triclinic VCuBiO₆ in No. 1 by r2SCAN+rVV10 -> volume per atom 12.9 Å³/atom